the gas-phase dissociation ZnH(NH2)⁻ → ZnH⁻ + NH2 was studied in ωB97M-V//ωB97X-D3(BJ) (remark: not checked against measurements; more diffuse functions might bind the anion more; the ion is at best metastable), where its energy of dissociation at 0 K equals 2.38 eV.